Computed values

crystal  symmetry  system  method  volume [Å³ per atom]
MgCu2SiS2TeSe  P1  -  PET-OMAD-S (machine-learned potential)  21
SrAg$_2$SeTe  P3m1  -  r2SCAN  27
GaSb  -  (110) biaxial strain, ε = -1.5%  PET-OMat-S+D3(BJ) (machine-learned potential)  28
Cu$_5$SnSi  P4/mmm  -  vdW-DF  15